Calculated properties

Crystal	Space group	Theory	Average distance from Gd to its 16 nearest neighbors [Å]
GdY2Zn6Al6	Fmmm	PBEsol	3.249